Calculated properties

Q: What does r2SCAN+rVV10 with HSE06 band edges give for S vacancy in SbS2 (C2/m) (site 4i at 0.42 0 0.45, in the growth that favours it most)?
A: The formation energy E_f of the defect with charge 0 for a Fermi level at the top of the valence band is 0.39 eV, the formation energy E_f of the defect with charge -1 for a Fermi level at the top of the valence band is 1.75 eV and the formation energy E_f of the defect with charge -2 for a Fermi level at the top of the valence band is 2.72 eV.